Relaxed structures from a DFT study of an ordered alloy with Si on 1 of 8 P sites in InP (F-43m); neutral In8P7Si cell of symmetry F-43m, in shear on (111) along [11-2]

They can include metastable forms, forms that only their symmetry keeps from distorting, and reference structures, such as a clean host or a free molecule. Many lattices were held, and may come from another functional.

The crystal with its guest (In8P7Si), relaxed in r2SCAN with the lattice free:
{"group": "R3m", "cell": {"a": 8.38, "c": 20.525}, "sites": [["In", "3a", 0, 0, 0.0002], ["In", "3a", 0, 0, 0.4998], ["In", "9b", 0.0003, 0.5002, 0], ["In", "9b", 0.1669, 0.3337, 0.8333], ["P", "3a", 0, 0, 0.625], ["P", "9b", 0.0008, 0.5004, 0.6248], ["P", "9b", 0.1671, 0.3341, 0.4585], ["Si", "3a", 0, 0, 0.125]]}

The crystal with its guest (In8P7Si), relaxed in r2SCAN with its shear strain held at 1.4% and its other strains free:
{"group": "Cm", "cell": {"a": 14.446, "b": 8.398, "c": 8.428, "beta": 125.54}, "sites": [["In", "2a", 0.0001, 0.5, 0.0001], ["In", "2a", 0.0001, 0.5, 0.4999], ["In", "2a", 0.4993, 0.5, 0.999], ["In", "2a", 0.4993, 0.5, 0.499], ["In", "4b", 0.2497, 0.2502, 0.4996], ["In", "4b", 0.2502, 0.25, 0.9999], ["P", "2a", 0.3747, 0, 0.1249], ["P", "2a", 0.3752, 0, 0.6253], ["P", "2a", 0.3757, 0.5, 0.6258], ["P", "4b", 0.1251, 0.2493, 0.6259], ["P", "4b", 0.1252, 0.2494, 0.1248], ["Si", "2a", 0.3753, 0.5, 0.1256]]}

The crystal with its guest (In8P7Si), relaxed in r2SCAN with its shear strain held at 3.5% and its other strains free:
{"group": "Cm", "cell": {"a": 14.345, "b": 8.43, "c": 8.5, "beta": 125.98}, "sites": [["In", "2a", 0.0002, 0.5, 0.9999], ["In", "2a", 0.0002, 0.5, 0.5], ["In", "2a", 0.4984, 0.5, 0.9973], ["In", "2a", 0.4985, 0.5, 0.4982], ["In", "4b", 0.2494, 0.2499, 0.4992], ["In", "4b", 0.2503, 0.2495, 0.9995], ["P", "2a", 0.3751, 0, 0.1257], ["P", "2a", 0.3755, 0, 0.626], ["P", "2a", 0.3757, 0.5, 0.626], ["P", "4b", 0.1253, 0.2492, 0.6264], ["P", "4b", 0.1254, 0.2492, 0.1253], ["Si", "2a", 0.3756, 0.5, 0.1262]]}

The crystal with its guest (In8P7Si), relaxed in r2SCAN with its shear strain held at 7% and its other strains free:
{"group": "Cm", "cell": {"a": 14.185, "b": 8.487, "c": 8.619, "beta": 126.81}, "sites": [["In", "2a", 0.0003, 0.5, 0.5002], ["In", "2a", 0.0003, 0.5, 0.9996], ["In", "2a", 0.4972, 0.5, 0.9952], ["In", "2a", 0.4974, 0.5, 0.4974], ["In", "4b", 0.2488, 0.2496, 0.4984], ["In", "4b", 0.2505, 0.2488, 0.9993], ["P", "2a", 0.3757, 0.5, 0.6262], ["P", "2a", 0.3759, 0, 0.1267], ["P", "2a", 0.3759, 0, 0.6267], ["P", "4b", 0.1256, 0.249, 0.627], ["P", "4b", 0.1258, 0.249, 0.1258], ["Si", "2a", 0.3759, 0.5, 0.1271]]}

The crystal with its guest (In8P7Si), relaxed in r2SCAN with its shear strain held at 10.5% and its other strains free:
{"group": "Cm", "cell": {"a": 14.041, "b": 8.545, "c": 8.738, "beta": 127.74}, "sites": [["In", "2a", 0.0003, 0.5, 0.5005], ["In", "2a", 0.0004, 0.5, 0.9992], ["In", "2a", 0.4962, 0.5, 0.9935], ["In", "2a", 0.4965, 0.5, 0.497], ["In", "4b", 0.2481, 0.2492, 0.4977], ["In", "4b", 0.2508, 0.2482, 0.9993], ["P", "2a", 0.3756, 0.5, 0.6261], ["P", "2a", 0.3763, 0, 0.6272], ["P", "2a", 0.3767, 0, 0.1276], ["P", "4b", 0.1259, 0.2488, 0.6274], ["P", "4b", 0.1262, 0.2488, 0.1262], ["Si", "2a", 0.3761, 0.5, 0.1275]]}

The crystal with its guest (In8P7Si), relaxed in r2SCAN with its shear strain held at 14% and its other strains free:
{"group": "Cm", "cell": {"a": 13.914, "b": 8.601, "c": 8.859, "beta": 128.76}, "sites": [["In", "2a", 0.0002, 0.5, 0.5005], ["In", "2a", 0.0002, 0.5, 0.9988], ["In", "2a", 0.4953, 0.5, 0.9925], ["In", "2a", 0.4956, 0.5, 0.4964], ["In", "4b", 0.2476, 0.249, 0.4972], ["In", "4b", 0.2507, 0.2478, 0.9992], ["P", "2a", 0.3758, 0.5, 0.6264], ["P", "2a", 0.3768, 0, 0.6277], ["P", "2a", 0.3773, 0, 0.1282], ["P", "4b", 0.1263, 0.2487, 0.6277], ["P", "4b", 0.1266, 0.2487, 0.1267], ["Si", "2a", 0.3764, 0.5, 0.1279]]}

The crystal with its guest (In8P7Si), relaxed in r2SCAN with its shear strain held at 17.5% and its other strains free:
{"group": "Cm", "cell": {"a": 13.795, "b": 8.659, "c": 8.978, "beta": 129.83}, "sites": [["In", "2a", 0.0001, 0.5, 0.5005], ["In", "2a", 0.0001, 0.5, 0.9986], ["In", "2a", 0.4946, 0.5, 0.9916], ["In", "2a", 0.4949, 0.5, 0.4959], ["In", "4b", 0.2471, 0.2488, 0.4967], ["In", "4b", 0.2506, 0.2475, 0.9992], ["P", "2a", 0.376, 0.5, 0.6265], ["P", "2a", 0.3773, 0, 0.6281], ["P", "2a", 0.378, 0, 0.1288], ["P", "4b", 0.1267, 0.2486, 0.628], ["P", "4b", 0.1269, 0.2486, 0.1271], ["Si", "2a", 0.3766, 0.5, 0.128]]}

The crystal with its guest (In8P7Si), relaxed in r2SCAN with its shear strain held at 21% and its other strains free:
{"group": "Cm", "cell": {"a": 13.693, "b": 8.715, "c": 9.098, "beta": 130.96}, "sites": [["In", "2a", 0.4937, 0.5, 0.9907], ["In", "2a", 0.494, 0.5, 0.4953], ["In", "2a", 0.5, 0, 0.5008], ["In", "2a", 0.5, 0, 0.9984], ["In", "4b", 0.2466, 0.2486, 0.4963], ["In", "4b", 0.2504, 0.2471, 0.9992], ["P", "2a", 0.3761, 0.5, 0.6265], ["P", "2a", 0.3779, 0, 0.6287], ["P", "2a", 0.3788, 0, 0.1295], ["P", "4b", 0.1271, 0.2485, 0.6281], ["P", "4b", 0.1273, 0.2485, 0.1275], ["Si", "2a", 0.3766, 0.5, 0.1278]]}

The crystal with its guest (In8P7Si), relaxed in r2SCAN with its shear strain held at 24.5% and its other strains free:
{"group": "Cm", "cell": {"a": 13.601, "b": 8.769, "c": 9.217, "beta": 132.13}, "sites": [["In", "2a", 0, 0.5, 0.5013], ["In", "2a", 0.0001, 0.5, 0.9982], ["In", "2a", 0.4927, 0.5, 0.9896], ["In", "2a", 0.493, 0.5, 0.4948], ["In", "4b", 0.2459, 0.2483, 0.4956], ["In", "4b", 0.2503, 0.2466, 0.9993], ["P", "2a", 0.3759, 0.5, 0.6263], ["P", "2a", 0.3787, 0, 0.6292], ["P", "2a", 0.38, 0, 0.1305], ["P", "4b", 0.1276, 0.2483, 0.6285], ["P", "4b", 0.1278, 0.2483, 0.1278], ["Si", "2a", 0.3766, 0.5, 0.1275]]}

The crystal with its guest (In8P7Si), relaxed in r2SCAN with its shear strain held at 28% and its other strains free:
{"group": "Cm", "cell": {"a": 13.521, "b": 8.816, "c": 9.338, "beta": 133.33}, "sites": [["In", "2a", 0, 0.5, 0.998], ["In", "2a", 0.4917, 0.5, 0.9888], ["In", "2a", 0.4918, 0.5, 0.4939], ["In", "2a", 0.4999, 0, 0.5015], ["In", "4b", 0.2451, 0.2482, 0.495], ["In", "4b", 0.25, 0.2461, 0.9992], ["P", "2a", 0.376, 0.5, 0.6262], ["P", "2a", 0.3795, 0, 0.6299], ["P", "2a", 0.3814, 0, 0.1318], ["P", "4b", 0.1282, 0.2482, 0.6286], ["P", "4b", 0.1284, 0.2482, 0.1285], ["Si", "2a", 0.3766, 0.5, 0.1272]]}

The crystal with its guest (In8P7Si), relaxed in r2SCAN with its shear strain held at 31.5% and its other strains free:
{"group": "Cm", "cell": {"a": 13.462, "b": 8.856, "c": 9.462, "beta": 134.55}, "sites": [["In", "2a", 0.4905, 0.5, 0.9881], ["In", "2a", 0.4906, 0.5, 0.4928], ["In", "2a", 0.4996, 0, 0.5015], ["In", "2a", 0.4996, 0, 0.9975], ["In", "4b", 0.2443, 0.2482, 0.4942], ["In", "4b", 0.2492, 0.2456, 0.999], ["P", "2a", 0.3767, 0.5, 0.6267], ["P", "2a", 0.3804, 0, 0.6305], ["P", "2a", 0.3829, 0, 0.133], ["P", "4b", 0.1291, 0.2481, 0.629], ["P", "4b", 0.1291, 0.2481, 0.1293], ["Si", "2a", 0.3766, 0.5, 0.1268]]}

The crystal with its guest (In8P7Si), relaxed in r2SCAN with its shear strain held at 35% and its other strains free:
{"group": "Cm", "cell": {"a": 13.374, "b": 8.885, "c": 9.354, "beta": 134.2}, "sites": [["In", "2a", 0.0022, 0, 0.5032], ["In", "2a", 0.0023, 0.5, 0.5132], ["In", "2a", 0.4979, 0, 0.9989], ["In", "2a", 0.4981, 0.5, 0.0088], ["In", "4b", 0.25, 0.2483, 0.0067], ["In", "4b", 0.2504, 0.255, 0.5023], ["P", "2a", 0.2497, 0, 0.8682], ["P", "2a", 0.2498, 0.5, 0.3653], ["P", "2a", 0.2499, 0.5, 0.872], ["P", "4b", 0.0003, 0.248, 0.8703], ["P", "4b", 0.4994, 0.248, 0.3693], ["Si", "2a", 0.2497, 0, 0.3732]]}

The crystal with its guest (In8P7Si), relaxed in r2SCAN with its shear strain held at 42% and its other strains free:
{"group": "Cm", "cell": {"a": 13.186, "b": 8.902, "c": 8.903, "beta": 131.65}, "sites": [["In", "2a", 0.0006, 0, 0.0152], ["In", "2a", 0.0012, 0.5, 0.5163], ["In", "2a", 0.0021, 0, 0.5051], ["In", "2a", 0.4984, 0, 0.0017], ["In", "4b", 0.2502, 0.2491, 0.0081], ["In", "4b", 0.2516, 0.2576, 0.5088], ["P", "2a", 0.2489, 0, 0.8619], ["P", "2a", 0.2492, 0.5, 0.3612], ["P", "2a", 0.2498, 0.5, 0.8649], ["P", "4b", 0.0021, 0.2478, 0.8689], ["P", "4b", 0.4968, 0.2477, 0.363], ["Si", "2a", 0.2487, 0, 0.3762]]}

The crystal with its guest (In8P7Si), relaxed in r2SCAN with its shear strain held at 38.5% and its other strains free:
{"group": "Cm", "cell": {"a": 13.273, "b": 8.9, "c": 9.125, "beta": 132.92}, "sites": [["In", "2a", 0.0019, 0.5, 0.5142], ["In", "2a", 0.0026, 0, 0.5046], ["In", "2a", 0.4977, 0, 0.9997], ["In", "2a", 0.4993, 0.5, 0.0121], ["In", "4b", 0.25, 0.2488, 0.0075], ["In", "4b", 0.251, 0.2562, 0.5047], ["P", "2a", 0.2494, 0, 0.866], ["P", "2a", 0.2495, 0.5, 0.3627], ["P", "2a", 0.2497, 0.5, 0.869], ["P", "4b", 0.0009, 0.2478, 0.8696], ["P", "4b", 0.4983, 0.2479, 0.3667], ["Si", "2a", 0.2495, 0, 0.3747]]}

The crystal with its guest (In8P7Si), relaxed in PBEsol with the lattice free:
{"group": "F-43m", "cell": {"a": 11.793}, "sites": [["In", "16e", 0.1249, 0.1249, 0.3751], ["In", "16e", 0.1252, 0.1252, 0.8748], ["P", "4a", 0, 0, 0], ["P", "24g", 0.0006, 0.25, 0.25], ["Si", "4b", 0, 0, 0.5]]}

The crystal with its guest (In8P7Si), relaxed in PBEsol with its shear strain held at 1.4% and its other strains free:
{"group": "Cm", "cell": {"a": 14.378, "b": 8.357, "c": 8.389, "beta": 125.53}, "sites": [["In", "2a", 0, 0.5, 0.0001], ["In", "2a", 0.0001, 0.5, 0.4997], ["In", "2a", 0.4993, 0.5, 0.4991], ["In", "2a", 0.4993, 0.5, 0.999], ["In", "4b", 0.2496, 0.2502, 0.4994], ["In", "4b", 0.2501, 0.2499, 0.9998], ["P", "2a", 0.3746, 0, 0.1249], ["P", "2a", 0.3752, 0, 0.6255], ["P", "2a", 0.3758, 0.5, 0.626], ["P", "4b", 0.1252, 0.2493, 0.6261], ["P", "4b", 0.1252, 0.2493, 0.1248], ["Si", "2a", 0.3753, 0.5, 0.1256]]}

The crystal with its guest (In8P7Si), relaxed in PBEsol with its shear strain held at 3.5% and its other strains free:
{"group": "Cm", "cell": {"a": 14.277, "b": 8.389, "c": 8.46, "beta": 125.98}, "sites": [["In", "2a", 0.0002, 0.5, 0.9999], ["In", "2a", 0.0002, 0.5, 0.4999], ["In", "2a", 0.4985, 0.5, 0.9973], ["In", "2a", 0.4986, 0.5, 0.4985], ["In", "4b", 0.2493, 0.25, 0.4991], ["In", "4b", 0.2502, 0.2495, 0.9994], ["P", "2a", 0.3751, 0, 0.1256], ["P", "2a", 0.3755, 0, 0.626], ["P", "2a", 0.3758, 0.5, 0.626], ["P", "4b", 0.1253, 0.2491, 0.6265], ["P", "4b", 0.1255, 0.2491, 0.1252], ["Si", "2a", 0.3756, 0.5, 0.1263]]}

The crystal with its guest (In8P7Si), relaxed in PBEsol with its shear strain held at 7% and its other strains free:
{"group": "Cm", "cell": {"a": 14.119, "b": 8.445, "c": 8.578, "beta": 126.82}, "sites": [["In", "2a", 0.0002, 0.5, 0.5001], ["In", "2a", 0.0003, 0.5, 0.9997], ["In", "2a", 0.4973, 0.5, 0.9951], ["In", "2a", 0.4975, 0.5, 0.4977], ["In", "4b", 0.2487, 0.2495, 0.4983], ["In", "4b", 0.2504, 0.2489, 0.9991], ["P", "2a", 0.3757, 0.5, 0.6261], ["P", "2a", 0.3758, 0, 0.1266], ["P", "2a", 0.376, 0, 0.6268], ["P", "4b", 0.1257, 0.2489, 0.627], ["P", "4b", 0.1259, 0.2489, 0.1258], ["Si", "2a", 0.376, 0.5, 0.1272]]}

The crystal with its guest (In8P7Si), relaxed in PBEsol with its shear strain held at 10.5% and its other strains free:
{"group": "Cm", "cell": {"a": 13.976, "b": 8.502, "c": 8.696, "beta": 127.75}, "sites": [["In", "2a", 0.0002, 0.5, 0.5003], ["In", "2a", 0.0004, 0.5, 0.9994], ["In", "2a", 0.4962, 0.5, 0.9935], ["In", "2a", 0.4965, 0.5, 0.4973], ["In", "4b", 0.248, 0.2491, 0.4975], ["In", "4b", 0.2506, 0.2483, 0.9992], ["P", "2a", 0.3755, 0.5, 0.626], ["P", "2a", 0.3765, 0, 0.6274], ["P", "2a", 0.3767, 0, 0.1276], ["P", "4b", 0.126, 0.2487, 0.6275], ["P", "4b", 0.1262, 0.2487, 0.1262], ["Si", "2a", 0.3763, 0.5, 0.1278]]}

The crystal with its guest (In8P7Si), relaxed in PBEsol with its shear strain held at 14% and its other strains free:
{"group": "Cm", "cell": {"a": 13.844, "b": 8.56, "c": 8.814, "beta": 128.75}, "sites": [["In", "2a", 0.0003, 0.5, 0.5006], ["In", "2a", 0.0004, 0.5, 0.9989], ["In", "2a", 0.4952, 0.5, 0.9921], ["In", "2a", 0.4956, 0.5, 0.4968], ["In", "4b", 0.2473, 0.2488, 0.4967], ["In", "4b", 0.2507, 0.2478, 0.9992], ["P", "2a", 0.3753, 0.5, 0.626], ["P", "2a", 0.3768, 0, 0.6278], ["P", "2a", 0.3777, 0, 0.1286], ["P", "4b", 0.1263, 0.2485, 0.628], ["P", "4b", 0.1266, 0.2485, 0.1265], ["Si", "2a", 0.3767, 0.5, 0.1282]]}

The crystal with its guest (In8P7Si), relaxed in PBEsol with its shear strain held at 17.5% and its other strains free:
{"group": "Cm", "cell": {"a": 13.725, "b": 8.619, "c": 8.932, "beta": 129.84}, "sites": [["In", "2a", 0.0002, 0.5, 0.9985], ["In", "2a", 0.0002, 0.5, 0.5008], ["In", "2a", 0.4944, 0.5, 0.9911], ["In", "2a", 0.4948, 0.5, 0.4963], ["In", "4b", 0.2467, 0.2486, 0.4962], ["In", "4b", 0.2506, 0.2474, 0.9993], ["P", "2a", 0.3755, 0.5, 0.626], ["P", "2a", 0.3773, 0, 0.6281], ["P", "2a", 0.3785, 0, 0.1293], ["P", "4b", 0.1268, 0.2484, 0.6284], ["P", "4b", 0.127, 0.2484, 0.1268], ["Si", "2a", 0.3769, 0.5, 0.1283]]}

The crystal with its guest (In8P7Si), relaxed in PBEsol with its shear strain held at 21% and its other strains free:
{"group": "Cm", "cell": {"a": 13.619, "b": 8.674, "c": 9.049, "beta": 130.97}, "sites": [["In", "2a", 0.0001, 0.5, 0.9983], ["In", "2a", 0.0002, 0.5, 0.5011], ["In", "2a", 0.4935, 0.5, 0.9901], ["In", "2a", 0.4938, 0.5, 0.4957], ["In", "4b", 0.2461, 0.2483, 0.4957], ["In", "4b", 0.2505, 0.247, 0.9993], ["P", "2a", 0.3754, 0.5, 0.6259], ["P", "2a", 0.378, 0, 0.6287], ["P", "2a", 0.3794, 0, 0.1302], ["P", "4b", 0.1272, 0.2483, 0.6286], ["P", "4b", 0.1274, 0.2483, 0.1273], ["Si", "2a", 0.3771, 0.5, 0.1283]]}

The crystal with its guest (In8P7Si), relaxed in PBEsol with its shear strain held at 24.5% and its other strains free:
{"group": "Cm", "cell": {"a": 13.525, "b": 8.728, "c": 9.166, "beta": 132.15}, "sites": [["In", "2a", 0.0002, 0.5, 0.5015], ["In", "2a", 0.0002, 0.5, 0.9983], ["In", "2a", 0.4925, 0.5, 0.989], ["In", "2a", 0.4927, 0.5, 0.495], ["In", "4b", 0.2452, 0.248, 0.495], ["In", "4b", 0.2503, 0.2465, 0.9994], ["P", "2a", 0.3752, 0.5, 0.6256], ["P", "2a", 0.3787, 0, 0.6293], ["P", "2a", 0.3808, 0, 0.1313], ["P", "4b", 0.1277, 0.2481, 0.6289], ["P", "4b", 0.1279, 0.2481, 0.1277], ["Si", "2a", 0.3773, 0.5, 0.1281]]}

The crystal with its guest (In8P7Si), relaxed in PBEsol with its shear strain held at 28% and its other strains free:
{"group": "Cm", "cell": {"a": 13.442, "b": 8.779, "c": 9.283, "beta": 133.35}, "sites": [["In", "2a", 0.0002, 0.5, 0.5021], ["In", "2a", 0.0005, 0.5, 0.9981], ["In", "2a", 0.4911, 0.5, 0.9877], ["In", "2a", 0.4913, 0.5, 0.4944], ["In", "4b", 0.2441, 0.2475, 0.494], ["In", "4b", 0.2503, 0.2457, 0.9996], ["P", "2a", 0.3746, 0.5, 0.625], ["P", "2a", 0.3796, 0, 0.6299], ["P", "2a", 0.3827, 0, 0.1329], ["P", "4b", 0.1283, 0.2477, 0.6292], ["P", "4b", 0.1286, 0.2477, 0.1281], ["Si", "2a", 0.3773, 0.5, 0.128]]}

The crystal with its guest (In8P7Si), relaxed in PBEsol with its shear strain held at 31.5% and its other strains free:
{"group": "Cm", "cell": {"a": 13.374, "b": 8.817, "c": 9.402, "beta": 134.58}, "sites": [["In", "2a", 0.0003, 0.5, 0.5027], ["In", "2a", 0.0006, 0.5, 0.998], ["In", "2a", 0.4895, 0.5, 0.4929], ["In", "2a", 0.4895, 0.5, 0.9861], ["In", "4b", 0.2428, 0.2472, 0.4929], ["In", "4b", 0.2499, 0.245, 0.9996], ["P", "2a", 0.3743, 0.5, 0.6244], ["P", "2a", 0.3808, 0, 0.6309], ["P", "2a", 0.3851, 0, 0.1352], ["P", "4b", 0.1291, 0.2475, 0.6298], ["P", "4b", 0.1294, 0.2474, 0.1289], ["Si", "2a", 0.3773, 0.5, 0.1275]]}

The crystal with its guest (In8P7Si), relaxed in PBEsol with its shear strain held at 35% and its other strains free:
{"group": "Cm", "cell": {"a": 13.278, "b": 8.844, "c": 9.284, "beta": 134.17}, "sites": [["In", "2a", 0.0031, 0, 0.503], ["In", "2a", 0.0036, 0.5, 0.5163], ["In", "2a", 0.4966, 0.5, 0.0089], ["In", "2a", 0.4972, 0, 0.997], ["In", "4b", 0.2502, 0.247, 0.0088], ["In", "4b", 0.2503, 0.2562, 0.5014], ["P", "2a", 0.2498, 0.5, 0.3617], ["P", "2a", 0.2499, 0.5, 0.8752], ["P", "2a", 0.2499, 0, 0.8675], ["P", "4b", 0.0001, 0.2528, 0.3696], ["P", "4b", 0.4996, 0.2528, 0.869], ["Si", "2a", 0.2496, 0, 0.3727]]}

The crystal with its guest (In8P7Si), relaxed in PBEsol with its shear strain held at 38.5% and its other strains free:
{"group": "Cm", "cell": {"a": 13.172, "b": 8.86, "c": 9.047, "beta": 132.91}, "sites": [["In", "2a", 0.0035, 0, 0.504], ["In", "2a", 0.0038, 0.5, 0.519], ["In", "2a", 0.4969, 0, 0.9976], ["In", "2a", 0.4969, 0.5, 0.0114], ["In", "4b", 0.2503, 0.2471, 0.0104], ["In", "4b", 0.2509, 0.258, 0.504], ["P", "2a", 0.2494, 0, 0.8651], ["P", "2a", 0.2495, 0.5, 0.358], ["P", "2a", 0.2498, 0.5, 0.8735], ["P", "4b", 0.4994, 0.2468, 0.3671], ["P", "4b", 0.5, 0.253, 0.8677], ["Si", "2a", 0.2489, 0, 0.3731]]}

The crystal with its guest (In8P7Si), relaxed in PBEsol with its shear strain held at 36.75% and its other strains free:
{"group": "Cm", "cell": {"a": 13.226, "b": 8.852, "c": 9.167, "beta": 133.54}, "sites": [["In", "2a", 0.0034, 0, 0.5035], ["In", "2a", 0.0036, 0.5, 0.5174], ["In", "2a", 0.4968, 0.5, 0.0102], ["In", "2a", 0.497, 0, 0.9972], ["In", "4b", 0.2502, 0.247, 0.0095], ["In", "4b", 0.2507, 0.257, 0.5027], ["P", "2a", 0.2496, 0, 0.8663], ["P", "2a", 0.2497, 0.5, 0.8743], ["P", "2a", 0.2497, 0.5, 0.36], ["P", "4b", 0.4998, 0.247, 0.3684], ["P", "4b", 0.4998, 0.2529, 0.8684], ["Si", "2a", 0.2493, 0, 0.3728]]}

The crystal with its guest (In8P7Si), relaxed in PBEsol with its shear strain held at 33.49% and its other strains free:
{"group": "Cm", "cell": {"a": 13.332, "b": 8.832, "c": 9.391, "beta": 134.72}, "sites": [["In", "2a", 0.0031, 0, 0.5035], ["In", "2a", 0.0036, 0.5, 0.5149], ["In", "2a", 0.4961, 0.5, 0.0074], ["In", "2a", 0.4973, 0, 0.9972], ["In", "4b", 0.25, 0.2554, 0.5004], ["In", "4b", 0.2501, 0.2472, 0.0084], ["P", "2a", 0.2498, 0.5, 0.8755], ["P", "2a", 0.25, 0.5, 0.3632], ["P", "2a", 0.2502, 0, 0.869], ["P", "4b", 0.0005, 0.2525, 0.3707], ["P", "4b", 0.4994, 0.2526, 0.8693], ["Si", "2a", 0.2498, 0, 0.3718]]}

The crystal with its guest (In8P7Si), relaxed in RPBE with the lattice free:
{"group": "F-43m", "cell": {"a": 12.077}, "sites": [["In", "16e", 0.1249, 0.1249, 0.8751], ["In", "16e", 0.1252, 0.1252, 0.3748], ["P", "4d", 0.25, 0.25, 0.75], ["P", "24f", 0, 0, 0.2506], ["Si", "4c", 0.25, 0.25, 0.25]]}

The crystal with its guest (In8P7Si), relaxed in RPBE with its shear strain held at 1.4% and its other strains free:
{"group": "Cm", "cell": {"a": 14.724, "b": 8.558, "c": 8.591, "beta": 125.54}, "sites": [["In", "2a", 0.0001, 0.5, 0.0001], ["In", "2a", 0.0001, 0.5, 0.4998], ["In", "2a", 0.4992, 0.5, 0.4988], ["In", "2a", 0.4993, 0.5, 0.999], ["In", "4b", 0.2497, 0.2502, 0.4995], ["In", "4b", 0.2502, 0.25, 0.9999], ["P", "2a", 0.3747, 0, 0.1249], ["P", "2a", 0.3752, 0, 0.6254], ["P", "2a", 0.3758, 0.5, 0.6259], ["P", "4b", 0.1252, 0.2493, 0.6259], ["P", "4b", 0.1252, 0.2494, 0.1249], ["Si", "2a", 0.3752, 0.5, 0.1255]]}

The crystal with its guest (In8P7Si), relaxed in RPBE with its shear strain held at 3.5% and its other strains free:
{"group": "Cm", "cell": {"a": 14.622, "b": 8.589, "c": 8.664, "beta": 125.98}, "sites": [["In", "2a", 0.0002, 0.5, 0.9999], ["In", "2a", 0.0002, 0.5, 0.5], ["In", "2a", 0.4984, 0.5, 0.9974], ["In", "2a", 0.4985, 0.5, 0.4983], ["In", "4b", 0.2494, 0.25, 0.4992], ["In", "4b", 0.2503, 0.2495, 0.9996], ["P", "2a", 0.3751, 0, 0.1255], ["P", "2a", 0.3754, 0, 0.6259], ["P", "2a", 0.3758, 0.5, 0.626], ["P", "4b", 0.1253, 0.2492, 0.6263], ["P", "4b", 0.1254, 0.2493, 0.1252], ["Si", "2a", 0.3756, 0.5, 0.1262]]}

The crystal with its guest (In8P7Si), relaxed in RPBE with its shear strain held at 7% and its other strains free:
{"group": "Cm", "cell": {"a": 14.46, "b": 8.643, "c": 8.786, "beta": 126.8}, "sites": [["In", "2a", 0.0003, 0.5, 0.5003], ["In", "2a", 0.0003, 0.5, 0.9997], ["In", "2a", 0.4972, 0.5, 0.9952], ["In", "2a", 0.4974, 0.5, 0.4975], ["In", "4b", 0.2488, 0.2496, 0.4986], ["In", "4b", 0.2506, 0.2488, 0.9993], ["P", "2a", 0.3758, 0, 0.1265], ["P", "2a", 0.3758, 0.5, 0.6262], ["P", "2a", 0.3758, 0, 0.6265], ["P", "4b", 0.1256, 0.249, 0.6268], ["P", "4b", 0.1258, 0.2491, 0.1258], ["Si", "2a", 0.3759, 0.5, 0.1271]]}

The crystal with its guest (In8P7Si), relaxed in RPBE with its shear strain held at 10.5% and its other strains free:
{"group": "Cm", "cell": {"a": 14.315, "b": 8.699, "c": 8.91, "beta": 127.72}, "sites": [["In", "2a", 0.0003, 0.5, 0.5005], ["In", "2a", 0.0004, 0.5, 0.9994], ["In", "2a", 0.4962, 0.5, 0.9935], ["In", "2a", 0.4965, 0.5, 0.4971], ["In", "4b", 0.2482, 0.2492, 0.4978], ["In", "4b", 0.2509, 0.2482, 0.9994], ["P", "2a", 0.3757, 0.5, 0.6262], ["P", "2a", 0.3763, 0, 0.6271], ["P", "2a", 0.3765, 0, 0.1273], ["P", "4b", 0.1259, 0.2489, 0.6272], ["P", "4b", 0.1261, 0.249, 0.1262], ["Si", "2a", 0.3762, 0.5, 0.1277]]}

The crystal with its guest (In8P7Si), relaxed in RPBE with its shear strain held at 14% and its other strains free:
{"group": "Cm", "cell": {"a": 14.186, "b": 8.755, "c": 9.033, "beta": 128.72}, "sites": [["In", "2a", 0.0002, 0.5, 0.5005], ["In", "2a", 0.0002, 0.5, 0.9988], ["In", "2a", 0.4954, 0.5, 0.9925], ["In", "2a", 0.4958, 0.5, 0.4966], ["In", "4b", 0.2477, 0.2491, 0.4973], ["In", "4b", 0.2508, 0.2478, 0.9993], ["P", "2a", 0.3759, 0.5, 0.6265], ["P", "2a", 0.3766, 0, 0.6274], ["P", "2a", 0.3771, 0, 0.1279], ["P", "4b", 0.1262, 0.2488, 0.6275], ["P", "4b", 0.1265, 0.2489, 0.1267], ["Si", "2a", 0.3764, 0.5, 0.128]]}

The crystal with its guest (In8P7Si), relaxed in RPBE with its shear strain held at 17.5% and its other strains free:
{"group": "Cm", "cell": {"a": 14.069, "b": 8.81, "c": 9.157, "beta": 129.79}, "sites": [["In", "2a", 0, 0.5, 0.9984], ["In", "2a", 0, 0.5, 0.5005], ["In", "2a", 0.4947, 0.5, 0.9918], ["In", "2a", 0.4951, 0.5, 0.4962], ["In", "4b", 0.2472, 0.249, 0.4969], ["In", "4b", 0.2507, 0.2474, 0.9993], ["P", "2a", 0.3762, 0.5, 0.6267], ["P", "2a", 0.377, 0, 0.6278], ["P", "2a", 0.3777, 0, 0.1284], ["P", "4b", 0.1266, 0.2488, 0.6278], ["P", "4b", 0.1268, 0.2489, 0.1271], ["Si", "2a", 0.3766, 0.5, 0.1281]]}

The crystal with its guest (In8P7Si), relaxed in RPBE with its shear strain held at 21% and its other strains free:
{"group": "Cm", "cell": {"a": 13.965, "b": 8.862, "c": 9.281, "beta": 130.91}, "sites": [["In", "2a", 0.0001, 0.5, 0.5009], ["In", "2a", 0.4938, 0.5, 0.9907], ["In", "2a", 0.4941, 0.5, 0.4955], ["In", "2a", 0.5, 0, 0.9982], ["In", "4b", 0.2466, 0.2487, 0.4963], ["In", "4b", 0.2505, 0.247, 0.9993], ["P", "2a", 0.3762, 0.5, 0.6267], ["P", "2a", 0.3777, 0, 0.6283], ["P", "2a", 0.3786, 0, 0.1293], ["P", "4b", 0.127, 0.2486, 0.628], ["P", "4b", 0.1272, 0.2487, 0.1276], ["Si", "2a", 0.3767, 0.5, 0.128]]}

The crystal with its guest (In8P7Si), relaxed in RPBE with its shear strain held at 24.5% and its other strains free:
{"group": "Cm", "cell": {"a": 13.879, "b": 8.913, "c": 9.406, "beta": 132.1}, "sites": [["In", "2a", 0.0001, 0.5, 0.5017], ["In", "2a", 0.0002, 0.5, 0.9987], ["In", "2a", 0.4929, 0.5, 0.9895], ["In", "2a", 0.4929, 0.5, 0.4945], ["In", "4b", 0.246, 0.2483, 0.4958], ["In", "4b", 0.2503, 0.2465, 0.9992], ["P", "2a", 0.376, 0.5, 0.6262], ["P", "2a", 0.3786, 0, 0.6294], ["P", "2a", 0.3797, 0, 0.1304], ["P", "4b", 0.1275, 0.2484, 0.628], ["P", "4b", 0.1277, 0.2484, 0.128], ["Si", "2a", 0.3766, 0.5, 0.1273]]}
